Simulation summary

Compound, System, Functional, Remark, Result
low-density amorphous InGaZnO₄ (5.24 g/cm³), "O atom (bonded to 1 In, 1 Ga and 1 Zn; 3.61 Å from the defect) at an O vacancy (charge +2; the missing O was bonded to 2 In and 2 Zn; nearest metals Zn at 2.3 Å, Zn at 3.1 Å, In at 3.1 Å and In at 3.2 Å)", DFT (r2SCAN), such values missed their lab check; a learned potential made the glass, C_Q (e²qQ/h) of ¹⁷O -4.96 MHz; η (EFG) 0.46
amorphous 1:3:6 indium-gallium-zinc oxide, "O atom (bonded to 1 In, 1 Ga and 2 Zn; 2.89 Å from the defect) at an O vacancy holding two H (charge +2; as one H on metal and a hydroxyl; the missing O was bonded to 1 Ga and 3 Zn; nearest metals Ga at 1.8 Å, Zn at 2.1 Å, Zn at 2.3 Å, Zn at 2.8 Å and Zn at 3.3 Å)", HSE06 on r2SCAN geometries, such values missed their lab check; a learned potential made the glass; the structure isn't a minimum in HSE06, C_Q (e²qQ/h) of ¹⁷O 3.03 MHz
amorphous 3:1:1 indium-gallium-zinc oxide, "O atom (bonded to 2 In and 1 Ga; 3.62 Å from the defect) at interstitial H (charge -1; as a hydroxyl; nearest metals Zn at 2.3 Å, Zn at 2.4 Å, Ga at 2.5 Å, Ga at 2.6 Å and In at 2.6 Å)", HSE06 on r2SCAN geometries, "such values missed their lab check; a learned potential made the glass; it may ionize in a larger cell; metals trap two of the electrons, and in HSE06 such forms are almost never as stable as charge +1", C_Q (e²qQ/h) of ¹⁷O 4.19 MHz
amorphous In-Ga oxide (In:Ga = 1:1), "O atom (neighbours In at 2.11 Å (which has 5 O), In at 2.14 Å (6 O), In at 2.19 Å (5 O), In at 2.55 Å (5 O); 3.18 Å from the defect) at an O vacancy holding one H (charge +1; as H on metal; the missing O was bonded to 3 In; nearest metals In at 2.0 Å, In at 2.2 Å, In at 2.5 Å, Ga at 3.4 Å and In at 3.4 Å)", DFT (r2SCAN), "such values missed their lab check; a learned potential made the glass; the sign means little, as η is near 1", C_Q (e²qQ/h) of ¹⁷O -2.76 MHz; η (EFG) 0.85
amorphous In-Ga-Zn oxide (In:Ga:Zn = 1:3:2), "O atom (bonded to 1 In and 2 Ga; 3.64 Å from the defect) at an O vacancy holding one H (charge -1; as H on metal; the missing O was bonded to 3 Ga; nearest metals Ga at 1.6 Å, Ga at 1.8 Å, Ga at 2.1 Å, Ga at 3.4 Å and Ga at 3.6 Å)", LAK on r2SCAN geometries, "such values missed their lab check; a learned potential made the glass; metals trap two of the electrons, and in HSE06 such forms are almost never as stable as charge +1", C_Q (e²qQ/h) of ¹⁷O 2.12 MHz
amorphous 2:1:1 indium-gallium-zinc oxide, "O atom (bonded to 3 In and 1 Zn at 2.04 to 2.16 Å), defect-free quenched configuration #2", r2SCAN with semicore states, such values missed their lab check; a learned potential made the glass, C_Q (e²qQ/h) of ¹⁷O -3.34 MHz
amorphous 1:1:2 indium-gallium-zinc oxide, "O atom (bonded to 2 In, 1 Ga and 1 Zn; 3.65 Å from the defect) at interstitial H (charge -1; as a hydroxyl; nearest metals Ga at 2.5 Å, Zn at 2.8 Å, In at 2.9 Å, Ga at 3.0 Å and Zn at 3.3 Å)", LAK on r2SCAN geometries, "such values missed their lab check; a learned potential made the glass; metals trap two of the electrons, and in HSE06 such forms are almost never as stable as charge +1; includes a lasting rearrangement of the glass", C_Q (e²qQ/h) of ¹⁷O 1.54 MHz
amorphous Ga₂O₃, "O atom (bonded to 2 Ga; 3.69 Å from the defect) at interstitial H (charge -1; as a hydroxyl; nearest metals Ga at 2.4 Å, Ga at 2.5 Å, Ga at 2.5 Å, Ga at 2.6 Å and Ga at 2.7 Å)", DFT (r2SCAN), "such values missed their lab check; a learned potential made the glass; metals trap two of the electrons, and in HSE06 such forms are almost never as stable as charge +1; includes a lasting rearrangement of the glass", C_Q (e²qQ/h) of ¹⁷O 4.78 MHz; η (EFG) 0.70
amorphous 3:1:2 indium-gallium-zinc oxide, "O atom (neighbours Ga at 1.81 Å (which has 4 O), In at 2.08 Å (6 O), In at 2.24 Å (5 O); 3.18 Å from the defect) at interstitial H (charge -1; as H on metal; nearest metals In at 1.7 Å, In at 3.1 Å, In at 3.3 Å, Ga at 3.6 Å and Zn at 3.7 Å)", LAK on r2SCAN geometries, such values missed their lab check; a learned potential made the glass; usually not the lowest form at this charge, C_Q (e²qQ/h) of ¹⁷O 3.21 MHz; η (EFG) 0.48
amorphous 5:1:6 indium-gallium-zinc oxide, "O atom (bonded to 2 In and 2 Zn; 2.90 Å from the defect) at interstitial H (charge +1; as a hydroxyl; nearest metals Zn at 2.3 Å, Zn at 2.5 Å, In at 2.5 Å, In at 2.7 Å and In at 2.9 Å)", HSE06 on r2SCAN geometries, such values missed their lab check; a learned potential made the glass, C_Q (e²qQ/h) of ¹⁷O 2.24 MHz
amorphous In-Ga-Zn oxide (In:Ga:Zn = 10:1:1), "O atom (bonded to 3 In and 1 Zn; 3.07 Å from the defect) at an O vacancy holding one H (charge +1; as H on metal; the missing O was bonded to 4 In; nearest metals In at 2.0 Å, In at 2.3 Å, In at 2.6 Å, In at 2.7 Å and Ga at 3.4 Å)", DFT (r2SCAN), such values missed their lab check; a learned potential made the glass, C_Q (e²qQ/h) of ¹⁷O 3.63 MHz; η (EFG) 0.62
amorphous 2:2:1 indium-gallium-zinc oxide, "O atom (bonded to 1 Ga and 3 Zn; 3.48 Å from the defect) at interstitial H (charge -1; as H on metal; nearest metals Ga at 1.6 Å, Ga at 2.4 Å, Zn at 2.5 Å, Zn at 3.0 Å and In at 3.5 Å)", LAK on r2SCAN geometries, "such values missed their lab check; a learned potential made the glass; usually not the lowest form at this charge; includes a lasting rearrangement of the glass; the sign means little, as η is near 1", C_Q (e²qQ/h) of ¹⁷O -2.91 MHz
amorphous In-Ga oxide (In:Ga = 2:1), "O atom (of a hydroxyl; neighbours Ga at 1.91 Å (which has 5 O), Ga at 2.08 Å (5 O), In at 2.52 Å (6 O); H at 0.978 Å; 0.98 Å from the defect) at interstitial H (charge +1; as a hydroxyl; nearest metals Ga at 2.4 Å, In at 2.4 Å, Ga at 2.6 Å, Ga at 2.6 Å and In at 2.8 Å)", HSE06 on r2SCAN geometries, "such values missed their lab check; a learned potential made the glass; includes a lasting rearrangement of the glass; the sign means little, as η is near 1", C_Q (e²qQ/h) of ¹⁷O -4.78 MHz; η (EFG) 0.97
amorphous In-Zn oxide (In:Zn = 1:1), "O atom (of a hydroxyl; neighbours Zn at 2.05 Å (which has 4 O), In at 2.11 Å (4 O); H at 0.977 Å; 0.98 Å from the defect) at an O vacancy holding two H (charge +2; as one H on metal and a hydroxyl; the missing O was bonded to 4 In; nearest metals In at 1.9 Å, In at 2.2 Å, In at 2.3 Å, In at 2.3 Å and Zn at 3.5 Å)", LAK on r2SCAN geometries, "such values missed their lab check; a learned potential made the glass; the sign means little, as η is near 1", C_Q (e²qQ/h) of ¹⁷O -5.95 MHz; η (EFG) 0.82
amorphous 2:1:2 indium-gallium-zinc oxide, "O atom (bonded to 2 In and 2 Zn; 2.79 Å from the defect) at an O vacancy holding one H (charge -1; as H on metal; the missing O was bonded to 2 Ga and 1 Zn; nearest metals Zn at 1.7 Å, Ga at 1.8 Å, Ga at 2.6 Å, Zn at 2.9 Å and In at 3.2 Å)", DFT (r2SCAN), "such values missed their lab check; a learned potential made the glass; it may ionize in a larger cell; metals trap two of the electrons, and in HSE06 such forms are almost never as stable as charge +1; includes a lasting rearrangement of the glass", C_Q (e²qQ/h) of ¹⁷O -1.93 MHz; η (EFG) 0.18
amorphous GaZnO_x (Ga/Zn = 1/1), "O atom (bonded to 3 Ga; to 4 Ga without the defect; 3.62 Å from the defect) at interstitial H (charge -1; as a hydroxyl; nearest metals Ga at 2.3 Å, Zn at 2.5 Å, Zn at 2.8 Å, Zn at 2.9 Å and Zn at 3.0 Å)", HSE06 on r2SCAN geometries, "such values missed their lab check; a learned potential made the glass; metals trap two of the electrons, and in HSE06 such forms are almost never as stable as charge +1; includes a lasting rearrangement of the glass", C_Q (e²qQ/h) of ¹⁷O 4.02 MHz
amorphous 1:2:1 indium-gallium-zinc oxide, "O atom (bonded to 3 In and 1 Ga; to 2 In and 1 Ga without the defect; 2.94 Å from the defect) at an O vacancy holding one H (charge +1; as H on metal; the missing O was bonded to 1 In and 2 Ga; nearest metals Ga at 1.8 Å, In at 1.9 Å, Ga at 2.2 Å, Ga at 3.6 Å and Ga at 3.7 Å)", DFT (r2SCAN), such values missed their lab check; a learned potential made the glass; includes a lasting rearrangement of the glass, C_Q (e²qQ/h) of ¹⁷O 3.85 MHz; η (EFG) 0.61